Relaxed structures from a DFT study of the etch step (*N)2GeF2 + HCl(g) → (*N)GeClF2 + *NH (HCl breaking the Ge-N back bond; once the site has reacted with 1 HF; Ge in place of the reacting Si atom; the site also has a dative bond to *NH2) on β-Si3N4(0001) with 6.0 NH2 and 6.0 NH per nm²

They can include metastable forms, forms that only their symmetry keeps from distorting, and reference structures, such as a clean host or a free molecule. Many lattices were held, and may come from another functional. Learned potentials proposed many of the starting structures, and made any amorphous part.

A slab (1 Cl, 2 F, 1 Ge, 45 H, 68 N and 44 Si atoms), relaxed in r2SCAN+rVV10 with the first 60 atoms held:
161
Lattice="13.1581 0 0 -6.5791 11.3953 0 0 0 25" pbc="T T F"
H 10.907 0.976 6
H 6.859 1.361 6
H 1.971 1.461 6
H 4.328 4.775 6
H 0.28 5.159 6
H 8.55 5.26 6
H -2.251 8.573 6
H 6.859 8.958 6
H 1.971 9.058 6
H 4.546 1.866 6.36
H -0.657 2.727 6.36
H 9.269 3.005 6.359
H -2.033 5.664 6.36
H 5.922 6.525 6.36
H 2.689 6.803 6.359
H 4.546 9.463 6.36
H -0.657 10.323 6.36
H -3.89 10.602 6.359
N 8.772 0 7.197
Si 10.487 0.212 7.197
Si 7.731 1.379 7.197
Si 1.52 2.207 7.197
N -0.203 2.392 7.197
N 4.609 2.426 7.197
N 8.752 2.779 7.197
N 2.193 3.798 7.197
Si 3.908 4.011 7.197
Si 1.152 5.177 7.197
Si 8.099 6.006 7.197
N -1.97 6.225 7.197
N 6.376 6.191 7.197
N 2.173 6.577 7.197
N -4.386 7.597 7.197
Si -2.672 7.809 7.197
Si 7.731 8.975 7.197
Si 1.52 9.804 7.197
N -0.203 9.989 7.197
N 4.609 10.023 7.197
N -4.406 10.375 7.197
N 4.386 0 8.649
N 10.985 1.02 8.649
N 1.97 1.372 8.649
N 6.783 1.406 8.649
Si 5.059 1.591 8.649
Si -1.152 2.42 8.649
Si 9.251 3.586 8.649
N -2.193 3.799 8.649
N 4.406 4.818 8.649
N 0.203 5.205 8.649
N 8.549 5.171 8.649
Si -1.52 5.389 8.649
Si 5.427 6.218 8.649
Si 2.672 7.384 8.649
N 4.386 7.597 8.649
N -2.173 8.617 8.649
N 1.97 8.969 8.649
N 6.782 9.003 8.649
Si 5.059 9.188 8.649
Si -1.152 10.017 8.649
Si -3.908 11.183 8.649
Si 10.498 0.19 10.099
Si 7.748 1.375 10.076
Si 1.509 2.192 10.141
N -0.223 2.403 10.098
N 4.622 2.424 10.085
N 8.758 2.786 10.097
N 2.191 3.787 10.137
Si 3.907 4.005 10.101
Si 1.159 5.177 10.104
Si 8.085 6.011 10.1
N -1.944 6.226 10.096
N 6.362 6.191 10.089
N 2.173 6.586 10.094
N -4.38 7.594 10.116
Si -2.664 7.808 10.105
Si 7.741 8.98 10.097
Si 1.51 9.798 10.101
N -0.215 9.996 10.099
N 4.623 10.008 10.094
N -4.393 10.38 10.098
N 2.203 11.389 10.115
N 6.798 1.369 11.519
Si 5.078 1.595 11.532
Si -1.227 2.43 11.495
N 4.396 4.821 11.541
Si 5.42 6.206 11.55
N 1.977 8.976 11.547
N 6.79 8.977 11.538
Si 5.081 9.165 11.546
N 4.379 0.019 11.628
N 10.989 0.993 11.564
N 1.918 1.346 11.597
Si 9.221 3.617 11.553
N 10.937 3.826 11.62
N 0.223 5.178 11.569
N 8.52 5.181 11.553
Si -1.496 5.406 11.559
Si 2.668 7.394 11.553
N 4.384 7.588 11.641
N -2.183 8.623 11.559
Si -1.166 10.027 11.559
Si -3.921 11.189 11.571
Si 7.768 1.322 12.925
N 4.684 2.51 12.923
N 8.717 2.723 12.925
N 6.414 6.185 12.935
N -1.998 6.272 12.949
N 2.164 6.533 12.945
N -0.161 10.024 12.947
N 4.588 10.023 12.936
N -4.445 10.297 12.933
Si 10.486 0.18 13.033
N -0.307 2.466 12.982
Si 3.942 4.053 13.025
Si 1.172 5.151 13.036
Si 8.106 5.995 13.031
Si -2.706 7.831 13.013
Si 7.701 8.935 13.015
Si 1.524 9.779 13.019
N 8.757 7.587 13.125
N 2.197 11.37 13.131
N 2.243 3.813 13.232
Ge 1.586 2.11 13.31
H -0.427 3.379 13.466
H 4.208 1.872 13.568
H -2.471 5.635 13.597
H 2.917 6.508 13.636
H 6.053 6.821 13.645
H 4.184 9.385 13.623
H -0.855 1.854 13.656
H -0.717 9.668 13.737
H 9.229 2.91 13.786
H -4.132 10.727 13.795
F 2.906 1.103 14.122
H 6.017 2.119 14.257
N 11.085 0.952 14.444
N 6.76 1.422 14.427
N 4.365 4.941 14.44
N 0.135 4.994 14.393
N 8.716 5.245 14.445
N 6.731 8.84 14.433
N 2.074 8.991 14.441
N -2.133 8.624 14.455
H 6.317 0.53 14.645
H 5.34 5.105 14.647
H -0.615 5.641 14.575
H 1.784 8.045 14.638
H 6.074 9.578 14.634
H 8.456 4.348 14.846
H 11.765 0.455 15.005
F 0.908 1.922 14.983
H -2.809 9.142 15.001
H 10.45 1.472 15.061
H -1.578 8.043 15.071
H 7.412 1.739 15.224
H 0.482 4.521 15.215
H 8.917 5.888 15.2
H 3.859 4.646 15.266
H 7.21 8.533 15.269
H 2.12 9.563 15.274
Cl 8.839 2.484 16.266

A slab (2 F, 1 Ge, 44 H, 68 N and 44 Si atoms), relaxed in r2SCAN+rVV10 with the first 60 atoms held:
159
Lattice="13.1581 0 0 -6.5791 11.3953 0 0 0 25" pbc="T T F"
H 10.907 0.976 6
H 6.859 1.361 6
H 1.971 1.461 6
H 4.328 4.775 6
H 0.28 5.159 6
H 8.55 5.26 6
H -2.251 8.573 6
H 6.859 8.958 6
H 1.971 9.058 6
H 4.546 1.866 6.36
H -0.657 2.727 6.36
H 9.269 3.005 6.359
H -2.033 5.664 6.36
H 5.922 6.525 6.36
H 2.689 6.803 6.359
H 4.546 9.463 6.36
H -0.657 10.323 6.36
H -3.89 10.602 6.359
N 8.772 0 7.197
Si 10.487 0.212 7.197
Si 7.731 1.379 7.197
Si 1.52 2.207 7.197
N -0.203 2.392 7.197
N 4.609 2.426 7.197
N 8.752 2.779 7.197
N 2.193 3.798 7.197
Si 3.908 4.011 7.197
Si 1.152 5.177 7.197
Si 8.099 6.006 7.197
N -1.97 6.225 7.197
N 6.376 6.191 7.197
N 2.173 6.577 7.197
N -4.386 7.597 7.197
Si -2.672 7.809 7.197
Si 7.731 8.975 7.197
Si 1.52 9.804 7.197
N -0.203 9.989 7.197
N 4.609 10.023 7.197
N -4.406 10.375 7.197
N 4.386 0 8.649
N 10.985 1.02 8.649
N 1.97 1.372 8.649
N 6.783 1.406 8.649
Si 5.059 1.591 8.649
Si -1.152 2.42 8.649
Si 9.251 3.586 8.649
N -2.193 3.799 8.649
N 4.406 4.818 8.649
N 0.203 5.205 8.649
N 8.549 5.171 8.649
Si -1.52 5.389 8.649
Si 5.427 6.218 8.649
Si 2.672 7.384 8.649
N 4.386 7.597 8.649
N -2.173 8.617 8.649
N 1.97 8.969 8.649
N 6.782 9.003 8.649
Si 5.059 9.188 8.649
Si -1.152 10.017 8.649
Si -3.908 11.183 8.649
Si 10.494 0.191 10.097
Si 7.742 1.376 10.094
Si 1.514 2.193 10.139
N -0.22 2.403 10.094
N 4.625 2.421 10.09
N 8.759 2.785 10.091
N 2.194 3.788 10.138
Si 3.912 4.002 10.103
Si 1.162 5.177 10.102
Si 8.082 6.015 10.095
N -1.947 6.223 10.091
N 6.36 6.195 10.089
N 2.171 6.589 10.094
N -4.382 7.597 10.124
Si -2.664 7.805 10.103
Si 7.742 8.987 10.1
Si 1.502 9.8 10.102
N -0.22 9.989 10.096
N 4.624 10.01 10.094
N -4.39 10.383 10.097
N 2.2 11.387 10.122
N 6.811 1.391 11.543
Si 5.094 1.602 11.549
Si -1.224 2.431 11.486
Si 9.223 3.616 11.539
N 4.388 4.832 11.541
N 8.521 5.183 11.549
Si -1.497 5.401 11.549
Si 5.412 6.214 11.547
N 6.795 8.988 11.548
Si 5.083 9.174 11.547
N 4.39 0.017 11.648
N 10.992 0.995 11.565
N 1.925 1.347 11.588
N 10.939 3.824 11.61
N 0.223 5.173 11.567
Si 2.662 7.398 11.555
N 4.379 7.6 11.643
N -2.175 8.61 11.556
N 1.949 8.971 11.556
Si -1.17 10.017 11.559
Si -3.912 11.192 11.572
N 4.707 2.539 12.916
N 8.743 2.725 12.915
N 6.415 6.215 12.928
N -2.017 6.262 12.926
N 2.169 6.527 12.944
N -0.164 10.001 12.94
N 4.578 10.036 12.934
N -4.457 10.321 12.933
Si 10.461 0.187 13.022
Si 7.719 1.359 13.014
N -0.289 2.479 12.967
Si 3.94 4.052 13.025
Si 1.174 5.147 13.03
Si 8.106 6.013 13.011
Si -2.684 7.84 13.027
Si 7.714 8.948 13.022
Si 1.527 9.798 13.019
N 8.773 7.59 13.179
N 2.185 11.392 13.159
Ge 1.622 2.082 13.31
N 2.238 3.807 13.254
H -0.411 3.391 13.448
H -0.81 1.873 13.632
H 4.362 1.902 13.634
H -2.41 5.626 13.618
H 2.931 6.486 13.624
H 6.073 6.886 13.619
H 4.157 9.397 13.612
H -0.532 10.638 13.647
H 9.318 2.957 13.715
H -3.881 10.514 13.746
F 2.943 1.135 14.128
N 0.116 5.021 14.385
N 4.355 4.967 14.431
N 8.636 5.16 14.431
N -2.231 8.692 14.446
N 6.712 8.846 14.428
N 2.107 8.987 14.426
N 11.054 0.937 14.464
N 6.773 1.307 14.451
H 5.328 5.17 14.607
H -0.556 5.752 14.565
H 1.801 8.04 14.6
H -1.256 8.865 14.637
H 6.044 9.591 14.566
H 6.115 2.041 14.66
H 8.122 4.316 14.653
H 11.847 0.556 14.963
F 0.867 1.807 14.953
H 10.441 1.433 15.092
H 0.509 4.621 15.227
H 8.674 5.759 15.248
H 7.221 0.939 15.277
H 3.874 4.661 15.268
H -2.757 8.495 15.285
H 7.229 8.67 15.281
H 2.128 9.541 15.271

A slab (1 Cl, 2 F, 1 Ge, 45 H, 68 N and 44 Si atoms), relaxed in r2SCAN+rVV10 with the first 60 atoms held:
161
Lattice="13.1581 0 0 -6.5791 11.3953 0 0 0 25" pbc="T T F"
H 10.907 0.976 6
H 6.859 1.361 6
H 1.971 1.461 6
H 4.328 4.775 6
H 0.28 5.159 6
H 8.55 5.26 6
H -2.251 8.573 6
H 6.859 8.958 6
H 1.971 9.058 6
H 4.546 1.866 6.36
H -0.657 2.727 6.36
H 9.269 3.005 6.359
H -2.033 5.664 6.36
H 5.922 6.525 6.36
H 2.689 6.803 6.359
H 4.546 9.463 6.36
H -0.657 10.323 6.36
H -3.89 10.602 6.359
N 8.772 0 7.197
Si 10.487 0.212 7.197
Si 7.731 1.379 7.197
Si 1.52 2.207 7.197
N -0.203 2.392 7.197
N 4.609 2.426 7.197
N 8.752 2.779 7.197
N 2.193 3.798 7.197
Si 3.908 4.011 7.197
Si 1.152 5.177 7.197
Si 8.099 6.006 7.197
N -1.97 6.225 7.197
N 6.376 6.191 7.197
N 2.173 6.577 7.197
N -4.386 7.597 7.197
Si -2.672 7.809 7.197
Si 7.731 8.975 7.197
Si 1.52 9.804 7.197
N -0.203 9.989 7.197
N 4.609 10.023 7.197
N -4.406 10.375 7.197
N 4.386 0 8.649
N 10.985 1.02 8.649
N 1.97 1.372 8.649
N 6.783 1.406 8.649
Si 5.059 1.591 8.649
Si -1.152 2.42 8.649
Si 9.251 3.586 8.649
N -2.193 3.799 8.649
N 4.406 4.818 8.649
N 0.203 5.205 8.649
N 8.549 5.171 8.649
Si -1.52 5.389 8.649
Si 5.427 6.218 8.649
Si 2.672 7.384 8.649
N 4.386 7.597 8.649
N -2.173 8.617 8.649
N 1.97 8.969 8.649
N 6.782 9.003 8.649
Si 5.059 9.188 8.649
Si -1.152 10.017 8.649
Si -3.908 11.183 8.649
Si 10.501 0.193 10.105
Si 7.748 1.378 10.092
Si 1.504 2.193 10.131
N -0.226 2.409 10.109
N 4.622 2.424 10.083
N 8.757 2.788 10.089
N 2.188 3.787 10.145
Si 3.904 3.998 10.084
Si 1.156 5.183 10.106
Si 8.079 6.01 10.098
N -1.951 6.224 10.084
N 6.352 6.181 10.098
N 2.177 6.586 10.1
N 8.771 7.589 10.108
Si -2.67 7.804 10.101
Si 7.738 8.976 10.107
Si 1.507 9.8 10.109
N -0.216 9.987 10.09
N 4.631 10.012 10.103
N -4.388 10.372 10.088
N 2.206 11.39 10.118
N 6.814 1.411 11.54
Si 5.104 1.585 11.524
Si -1.245 2.449 11.5
Si 9.201 3.619 11.546
N 4.369 4.818 11.543
Si -1.512 5.412 11.545
Si -1.174 10 11.545
Si -3.889 11.174 11.544
N 4.4 0.016 11.609
N 11 0.999 11.577
N 1.917 1.327 11.575
N 10.917 3.836 11.6
N 0.215 5.181 11.57
N 8.486 5.178 11.557
Si 5.404 6.214 11.552
Si 2.673 7.413 11.555
N 4.39 7.602 11.621
N -2.182 8.602 11.55
N 1.945 8.975 11.567
N 6.814 8.991 11.568
Si 5.103 9.178 11.56
N 4.635 2.484 12.892
N 8.73 2.731 12.929
Si 3.828 3.966 12.927
N -2.023 6.268 12.916
N 2.219 6.5 12.93
N -0.187 10.01 12.926
N 4.578 10.032 12.937
N -4.35 10.309 12.916
Si 10.464 0.176 13.032
Si 7.725 1.347 13.015
N -0.347 2.595 13.027
Si 1.158 5.184 13.039
Si 8.089 6.015 13.026
N 6.377 6.18 12.965
Si -2.708 7.837 13.036
Si 1.5 9.8 13.05
N 8.747 7.584 13.124
Si 7.751 8.99 13.061
N 2.19 11.386 13.123
Ge 1.513 1.994 13.254
N 2.158 3.779 13.268
H -0.447 3.543 13.424
H 4.266 1.846 13.596
H -2.407 5.643 13.624
H -0.548 10.65 13.629
H -0.916 2.04 13.698
H 9.399 2.849 13.682
H 5.962 6.753 13.705
H 2.683 6.826 13.778
H 4.579 9.452 13.774
H -3.988 10.684 13.785
F 0.62 0.76 14.265
N 6.783 1.265 14.444
F 2.832 1.458 14.409
H 5.554 4.685 14.368
N 0.126 5.149 14.416
N 8.65 5.194 14.438
N 10.973 0.993 14.476
N 4.535 4.661 14.476
H -0.545 5.897 14.54
N -2.243 8.525 14.526
H -1.342 8.96 14.648
N 1.743 9.05 14.557
N 6.991 9.173 14.565
H 6.076 1.933 14.696
H 8.273 4.287 14.672
H 1.191 8.219 14.729
H 4.294 5.648 14.801
H 6.665 10.11 14.762
H 11.814 0.642 14.921
H 6.396 8.486 15.015
H 2.661 8.903 14.965
H -2.952 8.933 15.117
H 7.137 0.731 15.224
H 10.25 1.132 15.17
H 4.281 4.03 15.236
H 0.572 4.892 15.287
H 8.722 5.786 15.256
Cl 4.361 7.431 15.531

A slab (2 F, 1 Ge, 44 H, 68 N and 44 Si atoms), relaxed in r2SCAN+rVV10 with the first 60 atoms held:
159
Lattice="13.1581 0 0 -6.5791 11.3953 0 0 0 25" pbc="T T F"
H 10.907 0.976 6
H 6.859 1.361 6
H 1.971 1.461 6
H 4.328 4.775 6
H 0.28 5.159 6
H 8.55 5.26 6
H -2.251 8.573 6
H 6.859 8.958 6
H 1.971 9.058 6
H 4.546 1.866 6.36
H -0.657 2.727 6.36
H 9.269 3.005 6.359
H -2.033 5.664 6.36
H 5.922 6.525 6.36
H 2.689 6.803 6.359
H 4.546 9.463 6.36
H -0.657 10.323 6.36
H -3.89 10.602 6.359
N 8.772 0 7.197
Si 10.487 0.212 7.197
Si 7.731 1.379 7.197
Si 1.52 2.207 7.197
N -0.203 2.392 7.197
N 4.609 2.426 7.197
N 8.752 2.779 7.197
N 2.193 3.798 7.197
Si 3.908 4.011 7.197
Si 1.152 5.177 7.197
Si 8.099 6.006 7.197
N -1.97 6.225 7.197
N 6.376 6.191 7.197
N 2.173 6.577 7.197
N -4.386 7.597 7.197
Si -2.672 7.809 7.197
Si 7.731 8.975 7.197
Si 1.52 9.804 7.197
N -0.203 9.989 7.197
N 4.609 10.023 7.197
N -4.406 10.375 7.197
N 4.386 0 8.649
N 10.985 1.02 8.649
N 1.97 1.372 8.649
N 6.783 1.406 8.649
Si 5.059 1.591 8.649
Si -1.152 2.42 8.649
Si 9.251 3.586 8.649
N -2.193 3.799 8.649
N 4.406 4.818 8.649
N 0.203 5.205 8.649
N 8.549 5.171 8.649
Si -1.52 5.389 8.649
Si 5.427 6.218 8.649
Si 2.672 7.384 8.649
N 4.386 7.597 8.649
N -2.173 8.617 8.649
N 1.97 8.969 8.649
N 6.782 9.003 8.649
Si 5.059 9.188 8.649
Si -1.152 10.017 8.649
Si -3.908 11.183 8.649
Si 10.501 0.194 10.103
Si 7.745 1.378 10.094
Si 1.51 2.193 10.132
N -0.222 2.408 10.103
N 4.623 2.423 10.087
N 8.756 2.788 10.09
N 2.19 3.786 10.144
Si 3.91 4.003 10.104
Si 1.158 5.178 10.104
Si 8.076 6.012 10.096
N -1.95 6.228 10.085
N 6.352 6.187 10.095
N 2.173 6.587 10.093
N 8.772 7.592 10.115
Si -2.668 7.808 10.102
Si 7.741 8.98 10.098
Si 1.506 9.801 10.102
N -0.216 9.989 10.093
N 4.627 10.012 10.096
N -4.378 10.369 10.094
N 2.206 11.389 10.128
N 6.814 1.4 11.542
Si 5.099 1.604 11.542
Si -1.236 2.455 11.494
Si 9.208 3.622 11.541
Si -1.508 5.415 11.544
N 6.801 8.995 11.548
N 4.405 0.019 11.633
N 11.004 1.005 11.573
N 1.918 1.317 11.573
N 10.922 3.839 11.598
N 4.37 4.823 11.554
N 0.214 5.182 11.566
N 8.504 5.185 11.551
Si 5.405 6.204 11.557
Si 2.67 7.396 11.552
N 4.385 7.6 11.641
N -2.179 8.612 11.553
N 1.951 8.967 11.555
Si 5.089 9.177 11.551
Si -1.164 10.01 11.555
Si -3.886 11.17 11.558
N 4.675 2.52 12.905
N 8.738 2.731 12.92
N 6.405 6.211 12.943
N -2.017 6.272 12.921
N 2.187 6.509 12.934
N -0.157 10.01 12.936
N 4.581 10.044 12.93
N -4.378 10.302 12.937
Si 10.466 0.195 13.027
Si 7.721 1.361 13.014
N -0.328 2.586 13.004
Si 3.895 4.025 13.029
Si 1.165 5.152 13.029
Si 8.1 6.02 13.016
Si -2.694 7.842 13.037
Si 7.726 8.969 13.022
Si 1.535 9.799 13.018
N 8.761 7.6 13.147
N 8.767 -0.001 13.166
Ge 1.551 2.013 13.25
N 2.181 3.77 13.267
H -0.44 3.527 13.42
H 4.338 1.888 13.63
H -2.403 5.641 13.622
H 2.941 6.473 13.622
H 6.062 6.888 13.627
H 4.208 9.408 13.635
H -0.511 10.665 13.632
H -0.879 2.018 13.673
H 9.365 2.906 13.697
H -4.188 10.801 13.801
F 0.65 0.831 14.337
F 2.89 1.363 14.328
N 6.757 1.299 14.441
N 4.321 4.936 14.435
N 0.112 5.099 14.399
N 8.664 5.189 14.427
N 6.741 8.908 14.436
N 2.103 8.974 14.422
N 10.997 0.99 14.473
H -0.542 5.857 14.541
N -2.17 8.503 14.533
H 6.112 2.048 14.645
H 5.299 5.144 14.583
H 1.787 8.027 14.579
H -1.194 8.772 14.551
H 6.155 9.713 14.607
H 8.19 4.335 14.689
H 11.857 0.667 14.903
H -2.721 9.261 14.914
H 10.297 1.201 15.169
H 8.785 5.794 15.23
H 7.208 0.946 15.273
H 3.878 4.603 15.282
H 0.549 4.805 15.262
H 7.259 8.665 15.272
H 2.091 9.515 15.276
